Calculated properties

compound, symmetry, system, theory, remark, ¹¹⁵In isotropic hyperfine constant [MHz], ¹¹⁵In dipolar hyperfine coupling T (A∥ = A_iso + 2T) [MHz]
wurtzite GaN, "P6₃mc, no. 186", "Cd–In defect pair (Cd_Ga–In_Ga), charge 0, spin 1/2, about Cs symmetry, nucleus: In with 4 N at 2.10 to 2.11 Å, part of the defect, 5.15 Å from the atom with the most spin", DD-PBE0 on HSE06 geometries, the isotropic part lacks core polarization, -77.0, 5.94